DFT results

compound	symmetry	system	method	average DOS within approximately ±0.4 eV of the Fermi level [states/eV per atom]
Sc4Zr5	I4/mmm	Mo substituting for Zr (next to 4 Sc and 8 Zr), 1 in 15	r²SCAN+SOC	1.366
SiGe35C4	R3m	-	r2SCAN	0.069
AlB2-type niobium diboride	-	-	vdW-DF-C09	0.322
Sr₃Mg₄La	No. 123	-	r2SCAN	0.891
BaMgPdZn	No. 160	neutral Pd interstitial, 32 atoms per supercell	vdW-DF3-opt2	0.535
ordered W₀.₈₇₅Mo₀.₁₂₅	No. 166	-	MS0	0.473
VMoSb₄	No. 8	-	optB86b-vdW	0.543
Ca₂Mg₃La	No. 123	neutral vacant Ca site, 72 atoms per supercell	PBEsol	0.961